When CH2C(a) → CHC(a) + H(a) on the Rh(111) facet is calculated with optB88-vdW//rev-vdW-DF2 (remark: the same calculation in rev-vdW-DF2 missed its lab check), the Ea from the adsorbed reactant is 1.34 eV.
When CH2NH* → CHNH* + H* on the Mo/Si-terminated (110) surface of tetragonal MoSi2 is calculated with r²SCAN+rVV10//rev-vdW-DF2 (remark: the same calculation in rev-vdW-DF2 missed its lab check), the Ea from the adsorbed reactant is 0.72 eV and the apparent activation barrier, referenced to the gas-phase reactant is -1.67 eV.
When the reaction SiCl2N(CH3)2* → SiClN(CH3)2* + Cl* on Si-terminated PtSi(011) (axes b < a < c) is calculated with optB88-vdW//rev-vdW-DF2 (remark: the same calculation in rev-vdW-DF2 missed its lab check), the Ea from the adsorbed reactant is 0.57 eV.
We ran optB88-vdW//rev-vdW-DF2 on the reaction Mo((CH3)3CN)2Cl2* → Mo((CH3)3CN)2Cl* + Cl* on Mo(110) (remark: the same calculation in rev-vdW-DF2 missed its lab check; it probably has a faster way to split; an earlier saddle may be higher) and found that its Ea from the adsorbed reactant is 0.23 eV and its apparent activation barrier, referenced to the gas-phase reactant is -5.31 eV.
We ran RPBE//rev-vdW-DF2 on Si3H8* ⟶ SiH3SiH2SiH2* + H* at the Ni-terminated (100) facet of δ-phase Ni2Si (lattice constants b < a < c) (remark: an adsorbate has partly split; the barrier may be too low, as DFT didn't follow the whole path; it probably has a faster way to split) and found that its Ea from the adsorbed reactant is 0.03 eV.
When NBN(a) → BN(a) + N(a) on the Ir(211) facet is calculated with rev-vdW-DF2 (remark: this method missed its lab check; the barrier may be too low, as DFT didn't follow the whole path), the Ea from the adsorbed reactant is 0.57 eV.
We ran RPBE//rev-vdW-DF2 on the reaction SiH2N(C(CH3)(NCH3))(CH3)* → Me-amd* + SiH2* on Si-terminated NiSi2(111) (Me-amd: N,N'-dimethylacetamidinate) and found that its Ea from the adsorbed reactant is 0.68 eV.
When the reaction cyclo[C(CH(CH3)2)CH(O)CHC(CH2)CHCH]* → cyclo[C(C(CH3)2)CH(O)CHC(CH2)CHCH]* + H* on Ru(0001) is calculated with r²SCAN+rVV10//rev-vdW-DF2 (remark: the same calculation in rev-vdW-DF2 missed its lab check), the Ea from the adsorbed reactant is 0.79 eV.
We ran r²SCAN+rVV10//rev-vdW-DF2 on the reaction CH3CH* → CH2CH* + H* on Cu(111) (remark: the same calculation in rev-vdW-DF2 missed its lab check) and found that its Ea from the adsorbed reactant is 0.74 eV.
We ran optB88-vdW//rev-vdW-DF2 on *CH3N → *CH2N + *H on RuAl(100) (Al-terminated) (remark: the same calculation in rev-vdW-DF2 missed its lab check) and found that its Ea from the adsorbed reactant is 0.51 eV.
When SiHCl(a) → SiCl(a) + H(a) on the Co(0001) facet is calculated with optB88-vdW//rev-vdW-DF2 (remark: the same calculation in rev-vdW-DF2 missed its lab check; the path may rise further; only an estimate, as no saddle converged; further bonds break past the saddle), the Ea from the adsorbed reactant is 0.39 eV.
We ran r²SCAN+rVV10//rev-vdW-DF2 on the reaction CH3CHCHC(CH3)O* → CH3CCHC(CH3)O* + H* on Al/Sc-terminated Al3Sc(111) (remark: the same calculation in rev-vdW-DF2 missed its lab check) and found that its Ea from the adsorbed reactant is 0.93 eV and its apparent activation barrier, referenced to the gas-phase reactant is -1.46 eV.
We ran r²SCAN+rVV10//rev-vdW-DF2 on *SiClI → *SiCl + *I on CoSi2(111) (Si-terminated) (remark: the same calculation in rev-vdW-DF2 missed its lab check; the saddle has no imaginary mode on a rigid slab) and found that its Ea from the adsorbed reactant is 0.23 eV.
When *CH2NH2 → *CHNH2 + *H on TaSi2(10-12) (Si-terminated) is calculated with optB88-vdW//rev-vdW-DF2 (remark: the same calculation in rev-vdW-DF2 missed its lab check), the Ea from the adsorbed reactant is 1.33 eV.
We ran r²SCAN+rVV10//rev-vdW-DF2 on the reaction Mo(NH2)* → Mo* + NH2* on Mo/N-terminated β-Mo2N(001) (remark: the same calculation in rev-vdW-DF2 missed its lab check) and found that its Ea from the adsorbed reactant is 0.79 eV.
We ran r²SCAN+rVV10//rev-vdW-DF2 on the reaction C2H4* → CH2CH* + H* on Si-terminated NbSi2(10-12) (remark: the same calculation in rev-vdW-DF2 missed its lab check) and found that its Ea from the adsorbed reactant is 0.96 eV and its apparent activation barrier, referenced to the gas-phase reactant is -0.40 eV.
When the reaction AlH(acac)* → Al(acac)* + H* on Al/Co-terminated CoAl(110) (acac: acetylacetonate) is calculated with rev-vdW-DF2 (remark: this method missed its lab check), the Ea from the adsorbed reactant is 0.02 eV.
We ran r²SCAN+rVV10//rev-vdW-DF2 on SiCl2N(CH3)2* → N(CH3)2* + SiCl2* on Si-terminated C54-TiSi2(111) (remark: the same calculation in rev-vdW-DF2 missed its lab check) and found that its Ea from the adsorbed reactant is 0.75 eV.
We ran r²SCAN+rVV10//rev-vdW-DF2 on the dissociation of adsorbed AlCl into adsorbed Al and adsorbed Cl on Al/Ni-terminated NiAl(110) (remark: the same calculation in rev-vdW-DF2 missed its lab check; the saddle has no imaginary mode on a rigid slab) and found that its Ea from the adsorbed reactant is 1.29 eV and its apparent activation barrier, referenced to the gas-phase reactant is -1.58 eV.
We ran r²SCAN+rVV10//rev-vdW-DF2 on the dissociation of adsorbed CH2CCCHCHC into adsorbed CHCCCHCHC and H on the Ni/Si-terminated NiSi(111) surface (remark: the same calculation in rev-vdW-DF2 missed its lab check) and found that its Ea from the adsorbed reactant is 1.50 eV.
When HCHO* dissociation to HCO* + H* on Si-terminated IrSi(011) (cell axes ordered b < a < c) is calculated with optB88-vdW//rev-vdW-DF2 (remark: the same calculation in rev-vdW-DF2 missed its lab check), the Ea from the adsorbed reactant is 0.72 eV and the apparent activation barrier, referenced to the gas-phase reactant is -1.07 eV.
We ran rev-vdW-DF2 on CF2O(a) → CFO(a) + F(a) on the W(110) facet (remark: this method missed its lab check; the saddle is mainly another motion than the bond's breaking) and found that its Ea from the adsorbed reactant is 0.19 eV and its apparent activation barrier, referenced to the gas-phase reactant is -1.12 eV.
We ran rev-vdW-DF2 on the reaction CHCHO* → C2H2* + O* on Ni(111) (remark: this method missed its lab check) and found that its Ea from the adsorbed reactant is 0.95 eV.
When Br loss from TiBr2* to give TiBr* and Br* on the Si-terminated (210) facet of TiSi (axis convention b < c < a) is calculated with rev-vdW-DF2 (remark: this method missed its lab check; the saddle has no imaginary mode on a rigid slab; the top lies below the separated reactants or products), the Ea from the adsorbed reactant is 1.03 eV.